| Compound | System | Functional | Remark | E_th (thermochemical, 0 K) [eV] |
|---|---|---|---|---|
| reaction B(PH3)(g) + e⁻ → B⁻(g) + PH3(g) | - | CCSD(T)//ωB97X-D3(BJ) | not checked against measurements; a ground state's spin is unsure | 0.12 |
| the gas-phase dissociative ionization e⁻ + MgH(NHMe) → Mg(NHMe) + H⁺ + 2 e⁻ | - | PBE0-D3(BJ)//ωB97X-D3(BJ) | not checked against measurements | 16.42 |
| gas-phase ion-pair formation e⁻ + Al2Me6 → AlMe3⁺ + AlMe3⁻ + e⁻ | - | B2GP-PLYP-D3(BJ)//ωB97X-D3(BJ) | not checked against measurements | 9.79 |
| reaction WOF2(g) + e⁻ → WOF⁺(g) + F(g) + 2e⁻ | - | r2SCAN-D4//ωB97X-D3(BJ) | not checked against measurements | 14.85 |
| gas-phase dissociative ionization e⁻ + RhMeCl2 → RhCl2⁺ + CH3 + 2 e⁻ | - | PBE0-D3(BJ)//ωB97X-D3(BJ) | not checked against measurements; a ground state's spin is unsure | 11.94 |
| gas-phase dissociative electron attachment e⁻ + Rh(NH2)(chd) → Rh(chd) + NH2⁻ | chd: 1,3-cyclohexadiene | PBE0-D3(BJ)//ωB97X-D3(BJ) | not checked against measurements | 2.96 |
| the gas-phase dissociative electron attachment e⁻ + MoO2Br → MoOBr⁻ + O | - | B2GP-PLYP-D3(BJ)//ωB97X-D3(BJ) | not checked against measurements; a ground state's spin is unsure | 5.01 |
| electron-induced ion-pair dissociation of gaseous CH2NH2 into CH2⁺ and NH2⁻ | parent molecule: aminomethyl radical | PBE0-D3(BJ)//ωB97X-D3(BJ) | not checked against measurements | 14.31 |
| formation of the Mo(OH)2⁺/O⁻ ion pair in electron collisions with free MoO(OH)2 molecules | - | CCSD(T)//ωB97X-D3(BJ) | not checked against measurements; some of this molecule's thresholds have a large triples correction; a ground state's spin is unsure | 12.44 |
| dissociative electron capture by gaseous AlH2F to give AlHF + H⁻ | - | B2GP-PLYP-D3(BJ)//ωB97X-D3(BJ) | not checked against measurements | 3.00 |
| the gas-phase dissociative ionization e⁻ + MgH(NH2) → Mg(NH2) + H⁺ + 2 e⁻ | - | CCSD(T)//ωB97X-D3(BJ) | not checked against measurements | 16.59 |
| reaction Al(CF3)Cl2(g) + e⁻ → AlCl2⁻(g) + CF3(g) | - | PBE0-D3(BJ)//ωB97X-D3(BJ) | not checked against measurements | 0.81 |